DFT results

crystal  space group  case  method  remark  net spin moment of the cell [μB]  largest spin moment on one atom [μB]
GeBiSb3Se7  P3m1  neutral Se-on-Sb antisite (site 3 of 3), 36-atom cell  optB88-vdW  doubtful: the moment doesn't fit the electron count, so bands are partly filled on this k-mesh  0.536  0.036